DFT results

With TM, we obtain for a Ti substitutional on Sn in CaBi2SnO6 in No. 146 (site fraction 1/4) (remark: doubtful: it includes the strain energy of another functional's geometry) a substitution energy E_sub of -3.9 eV.